| Formula | System | Functional | Height of Br relative to the top atomic plane of the clean surface [Å] | Δr(Br) relative to the lattice site [Å] | Distance from the bromine atom to its nearest nickel neighbor [Å] | Br Bader charge [e] | Maximal displacement magnitude among host atoms [Å] |
|---|---|---|---|---|---|---|---|
| NiSi(111) slab with one Br atom substituted at the Si site 0.3 Å below its Ni/Si-terminated surface | axis convention b < a < c, Br relaxes away from the substitutional site | rev-vdW-DF2 | 1.03 | 1.41 | 2.37 | -0.38 | 0.18 |